Simulation summary

When the (110) surface plane of CoCu2Al4 (C2/m, #12) (slab thickness = 7.9 Å) is calculated with r²SCAN, the specific surface energy is 1.2 J/m^2.
We ran PET-MAD-S 1.6 (machine-learned potential) on MgTaOs2 (P4/mmm, #123) and found that its B0 is 171 GPa.
When the (110) surface plane of Ti3Rh2Pd (P4/mmm, #123) (slab thickness = 8.2 Å) is calculated with r²SCAN, the mean nearest-neighbour distance is 2.594 Å, the film thickness measured between the outermost atomic centers is 6.810 Å and the minimum interatomic distance is 2.505 Å.
When the (001) surface plane of LaAlO3 (C2/c, #15) (slab thickness = 11.3 Å) is calculated with r²SCAN, the specific surface energy is 0.8 J/m^2.
We ran PBEsol on Ag2CdSiTe4 (I-42m, #121) and found that its E_f is -0.1 eV/atom.
We ran LDA on the (100) surface plane of ordered Hg0.4Zn0.6Se (Imm2, #44) (slab thickness = 6.2 Å) (remark: doubtful: it includes the strain energy of another functional's geometry) and found that its specific surface energy is 0.4 J/m^2.
We ran HSE06 on In8Al4P6SbAs5 (Cm, #8) and found that its calculated band gap is 0.7 eV.
We ran HSE06 on MgInVCl6 (P312) and found that its maximum local spin moment is 2.076 μ_B.